{"compound": "Pnnm CuSe2(010) on P63/mmc V2AlC(0001)", "method": "r2SCAN+rVV10", "work of separation [J/m²]": 3.90, "shortest distance across [Å]": 2.39, "contact potential [eV]": 0.317}
{"compound": "Fm-3m Cu(110) on P21/m V2O5(001)", "method": "r2SCAN+rVV10", "remark": "this method failed a lab check: work of separation", "work of separation [J/m²]": 1.27}